Crystal; System; Method; Remark; Result
InGaZnO4 (amorphous, quench rate = 270 K/ps); "O atom (bonded to 1 In, 1 Ga and 1 Zn; 3.79 Å from the defect) at interstitial H (charge +1; as a hydroxyl; nearest metals In at 2.5 Å, Zn at 2.5 Å, Zn at 2.7 Å, Zn at 2.7 Å and In at 2.7 Å)"; DFT (r2SCAN); "such values missed their lab check; a learned potential made the glass"; "¹⁷O quadrupolar coupling constant C_Q 5.75 MHz; quadrupolar asymmetry parameter ηQ 0.13"
a free-standing (101) film of 2 cation layers cut from tetragonal (P42/nmc) HfO2; indexed on a 3.6 × 3.6 × 5.2 Å cell, with 4 H2O taken up on each face per 45 Å² cell; r2SCAN+rVV10; "not checked against measurements; it may have no barrier to the lower form; sensitive to the arrangement of H; only metastable; the k-mesh can miss a band edge"; mean electron affinity χ of the two faces, referenced to the bulk conduction band minimum 0.70 eV
Hf(MeCp)2Me(OMe) adsorbed on dried amorphous SiO2, with strained, exposed Si and 1.4 free OH per nm²; coverage 0.69 per nm², intact; RPBE-D3//r2SCAN+rVV10; "the same calculation in r2SCAN+rVV10 missed its lab check; one small patch, and a learned potential made the glass; the surface is metastable, as it has a lower form"; adsorption energy, negative when adsorption is favourable -1.62 eV
otherwise clean Si0.25Ge0.75(001)-2×1; reaction H* + H* → H2(g) (recombinative desorption) at neighbouring atoms of two dimers in one row (Si-H and Si-H), 2.51 nm² cell; HSE06-D3(BJ)//r2SCAN+rVV10; "not checked against measurements; one random arrangement of the alloy"; "overall reaction energy, products separated 1.72 eV; surface reaction energy excluding product desorption 1.63 eV; desorption energy of the gaseous product 0.09 eV"
subsurface interstitial H under the Ru(0001) surface; 1.7 H atoms/nm², most stable site 2.15 to 4.3 Å deep; BEEF-vdW on rescaled rev-vdW-DF2 geometries; the same calculation in rev-vdW-DF2 missed its lab check on pure metals; "energy change per hydrogen atom absorbed from H2 gas (negative if energy is released) 0.53 eV; relative energy vs. surface H 0.95 eV"